Calculated properties

HSE06 on r²SCAN geometries predicts that the P-4m2 phase of Si₃Ge with gallium substituted for 2.08% of its silicon atoms (7.5×10²⁰ dopants per cm³) (ordered alloy, periodic array of neutral dopants, site beside 2 Si and 2 Ge, at the undoped r2SCAN lattice, site symmetry mm2, no spin-orbit coupling) (remark: not checked against measurements; another form is close in energy, and other methods may prefer it) has a number of free holes per dopant atom of 1.

LAK on r²SCAN geometries predicts that InAs (F-43m) with Cd on 1.56% of the In sites (2.8×10²⁰ cm⁻³) (periodic array of neutral dopants, at the undoped r2SCAN+rVV10 lattice, no spin-orbit coupling) (remark: not checked against measurements) has a number of free holes per dopant atom of 1.